Simulation summary

## Sc5Co4Ag (P4/mmm, #123)
r2SCAN, quasi-harmonic to first order results
r2SCAN-calculated average linear thermal expansivity at T = 300 K: 11.4 10⁻⁶/K
average linear thermal expansion coefficient from 300 to 1000 K calculated with r2SCAN: 12.0 10⁻⁶/K
r2SCAN-calculated mean Grüneisen constant at 300 K: 1.34
thermal pressure coefficient αK_T at 300 K calculated with r²SCAN: 3.17 MPa/K

## ordered Sr0.5Ca0.5O2 (C2, #5)
strained cells' stresses (r2SCAN) results
longitudinal modulus CL as entered in AMSET: 138 GPa

## Na2Se2 (P63/mmc, #194)
r2SCAN+rVV10 results
net magnetization: 0.0 μ_B/atom

## TmBO3 (Ama2)
r2SCAN results
volumetric mass density: 6.69 g cm⁻³
E_hull (compound itself excluded from the hull): 95 meV atom⁻¹

## chalcopyrite-type ZnSiP2
r2SCAN+rVV10 results
volumetric mass density: 3.44 g cm⁻³
E_hull (compound itself excluded from the hull): -161 meV atom⁻¹
cohesive energy (E_coh): 3.80 eV per atom
measured: density 3.39 g/cm³ (X-ray)

## Cu2ZnSiSe2S2 (C2, #5)
r2SCAN+rVV10 results
E_f: -0.6 eV per atom

## Y11Ni4Al9 (Cmmm)
r2SCAN results
incompressibility: 74 GPa

## W17O47 (P2/m, #10)
r2SCANh results
E_f: -2.3 eV per atom